Mo3N2 (R-3m) was studied in r²SCAN, where its calculated band gap equals 0.0 eV.

ZnIn$_2$SiN$_4$ (I$\bar{4}$2m, tetragonal) was studied in SG4, where its calculated band gap equals 0.9 eV.

LuHOSe (P2$_1$/m, monoclinic) was studied in BEEF-vdW, where its calculated band gap equals 2.3 eV.

LaMgPd2Hg (F222) was studied in r²SCAN, where its calculated band gap equals 0.0 eV.

Ru$_2$CoNi$_2$Al$_5$ (P4/mmm, tetragonal) was studied in HSE, where its calculated band gap equals 0.0 eV.

an Y$_2$AuSi$_2$(100) slab (P4/mbm, tetragonal) (6.8 Å film) was studied in r²SCAN, where its calculated band gap equals 0.0 eV.

LaPdGeP (P4/nmm, tetragonal) was studied in r²SCAN, where its calculated band gap equals 0.0 eV.

The (11-20) surface of Rb2NaIrCl6 (P-3m1) (14.0 Å film) was studied in HSE, where its calculated band gap equals 3.4 eV.

Within MGGAC, a LaRuPdSi$_2$(100) slab (I$\bar{4}$m2, tetragonal) (6.2 Å film) is found to have a calculated band gap of 0.0 eV.

Within DFT-LDA, a nanosheet of InSb$_3$S$_6$ (Cmc2$_1$, orthorhombic) (1 layer) is found to have a calculated band gap of 1.4 eV.

Within HSEsol, an ordered PbSn$_2$S$_{1.5}$Se$_{1.5}$(110) slab (P2/m, monoclinic) (3.6 Å film) is found to have a calculated band gap of 1.0 eV.

Within HSEsol, Mg$_3$SnSe$_4$ (I$\bar{4}$2m, tetragonal) is found to have a calculated band gap of 1.6 eV.

Ti2CoCu (P4mm) was studied in GGA-PBEsol, where its calculated band gap equals 0.0 eV.

an ilmenite-type sodium manganese trichloride(10$\bar{1}$1) slab (10.8 Å film) was studied in HSE12s, where its calculated band gap equals 5.2 eV.

Within mTASK, a (010) film of SrSn2Se3 (about 11 Å thick (on the ordered crystal's own axes), with Te for the outermost Se) is found to have a calculated band gap of 1.5 eV.

a BaSr$_2$Mg$_2$In$_2$(11$\bar{2}$0) slab (R$\bar{3}$m, rhombohedral) (13.0 Å film) was studied in HSE, where its calculated band gap equals 0.0 eV.

Within HSEsol, a Mg$_2$TaN$_3$(110) slab (C2/c, monoclinic) (14.9 Å film) is found to have a calculated band gap of 2.9 eV.

Within HISS+SOC, an Ag$_2$HgGeSe$_4$(100) slab (I$\bar{4}$2m, tetragonal) (11.8 Å film) is found to have a calculated band gap of 1.7 eV.

Within SCAN+rVV10, a UMoC$_2$(010) slab (Pnma, orthorhombic) (7.9 Å film) is found to have a calculated band gap of 0.0 eV.

Within HSE, the (100) surface of YCo2Ge2 (P4/nmm) (8.0 Å film) is found to have a calculated band gap of 0.0 eV.

Within DFT-LDA, K2CuVSe4 (Fddd) is found to have a calculated band gap of 0.9 eV.

Within rMS-RPBEl, the (101) surface of Ag2Cu (P4/nmm) (8.2 Å film) is found to have a calculated band gap of 0.0 eV.

Within HSE, a Nb$_8$Pd(001) slab (Fmmm, orthorhombic) (6.9 Å film) is found to have a calculated band gap of 0.0 eV.

an Ag$_4$ZnIn$_2$(001) slab (C2/m, monoclinic) (14.6 Å film) was studied in HSE, where its calculated band gap equals 0.0 eV.